LaNiO6I in P312 by HSE06 => shear modulus (VRH average) 55.62 GPa, E_VRH 146.7 GPa, elastic stiffness c11 225.9 GPa, elastic stiffness c12 111.8 GPa, elastic stiffness c13 91.25 GPa, elastic stiffness c33 184.0 GPa